r2SCAN+rVV10 predicts that Ge₂InSbTe₅ [P3̄m1] (ordered P3̄m1 structure with 33% unlike-atom pairs) (remark: doubtful: it includes the strain energy of another functional's geometry) has an E − E(P3m1 ordering) of 0.852 meV per atom.